Calculated properties

AuBiSr (11-20) surface (P-6m2), 11.9 Å film / DFT (r2SCAN) / mean nearest-neighbor separation 2.949 Å / z_max − z_min of the slab's atomic positions 10.35 Å / minimum nearest-neighbour distance 2.724 Å
MoTa2 (100) surface (C2/m), 8.0 Å film / hybrid DFT (HSE06) (remark: doubtful: it includes the strain energy of another functional's geometry) / surface energy per unit area 3.27 J/m^2
C2Nb3P2Ti (P3m1), P-site S (next to 3 Nb and 3 Ti), 1 in 8 / DFT (PBEsol) / ΔE_sub -0.53 eV
Rh2YZn3 (P6/mmm), Zn-site Al, 1 in 18 / DFT (r2SCAN) / a-axis lattice constant 5.263 Å / c-axis length 4.133 Å / mean distance between the dopant and its 8 nearest neighbours 2.586 Å / ΔV/V (per-atom volumes) 0.194 %
bixbyite diindium trioxide, In-site Ni (site 1 of 2), 1 in 16 / vdW-DF-cx (remark: doubtful) / theoretical widest DOS gap near the Fermi level E_F 0.630 eV [measured: In2O3 (Ia-3): optical gap = 3.75 eV (direct, undoped)]
Ti4Al (Imma), (100) surface, 8.8 Å film / DFT (r2SCAN) / work function 4.30 eV
AgCuLiTaTe4 (P222) / vdW-DF-cx / theoretical bandgap energy 0.89 eV
Au4Ga2In (10-11) surface (R-3m), 7.3 Å film / DFT (PBEsol) / mean density of states in a window of roughly ±0.2 eV centred on E_F 0.397 states/eV per atom
CrO4W (Cmmm) / HSE03 (remark: not the ground state) / net magnetization 0.52 Bohr magnetons per atom
rock-salt SrO (Fm-3m), Rh substituting for Sr, 1 in 27 / DFT (r2SCAN) / a-axis lattice constant 5.131 Å / mean distance between the dopant and its 6 nearest neighbours 2.470 Å / ΔV/V (per-atom volumes) -1.676 %
Ca6Al2O (C2/m), S substituting for O, 1 in 4 / r2SCAN+D3(BJ) / mean density of states in a window of roughly ±0.4 eV centred on E_F 0.703 states/eV per atom
As2InSr2 (100) surface (Cmc21), 4.3 Å film / DFT (r2SCAN) (remark: doubtful: it includes the strain energy of another functional's geometry) / surface energy per unit area 0.53 J/m^2
AuPd4Sc5 (110) surface (P4/mmm), 9.2 Å film / hybrid DFT (HSE06) / theoretical bandgap energy 0.00 eV
AlGaS3 (010) surface (Pnma), 7.1 Å film / DFT (PBEsol) / theoretical bandgap energy 2.67 eV
Ir2PdSi2 (100) surface (P4/mbm), 14.0 Å film / hybrid DFT (HSE06) / work function 5.01 eV
ZnCd3Ta2N6 (C2/m) / DFT (PBEsol) / heat of formation -0.23 eV per atom
GaHf2Ni4Zn, (10-10)-cut slab, about 10 Å thick, with Co for the outermost Ni / hybrid DFT (HSE06) / theoretical bandgap energy 0.00 eV
La4Bi3Te (I4/mmm), Fe substituting for Bi (site 1 of 2), 1 in 12 / DFT (PBEsol) / ΔE_sub 4.12 eV
SSiTe (P21/c), two-dimensional crystal, 1 layer / HSE06+D3 / energy of cleavage 0.15 J/m^2
TaNi9Si2 (P4/mmm), neutral Ta vacancy, 48-atom cell, from the pure elements / DFT (PBEsol) / formation energy E_f 2.63 eV
neptunyl difluoride (R-3m), two-dimensional crystal, 2 layers / rVV10+SOC / conduction band minimum below the vacuum level 7.43 eV
Cu2In5Sr (001) surface (C2/m), 12.1 Å film / hybrid DFT (HSE06) / theoretical bandgap energy 0.00 eV
AgAuCa6 (I4/mmm), neutral vacancy on the Ca sublattice (13-fold site), 32-atom cell, from the pure elements / hybrid DFT (HSE06) (remark: doubtful: it includes the strain energy of another functional's geometry) / formation energy E_f 1.25 eV
P3Rh4Sr (P4/mmm), neutral vacancy on the Sr sublattice, 32-atom cell, from the pure elements / DFT (r2SCAN) / formation energy E_f 3.26 eV